Calculated properties

## Mg₂O₃Zn (001) surface (I4/mmm)
DFT-r2SCAN results
surface energy per unit area: 1.00 J/m2

## LiSr2Zn2As3 (P63/mmc), (0001) surface
r2SCAN+rVV10 results
surface energy per unit area: 0.67 J/m2

## CZr₃ (01-13) surface (P-3m1)
r2SCAN+rVV10 results
surface energy per unit area: 1.90 J/m2

## AgGa₂Ti₇ (115) surface (P4/mmm)
DFT-PBEsol results
surface energy per unit area: 2.03 J/m2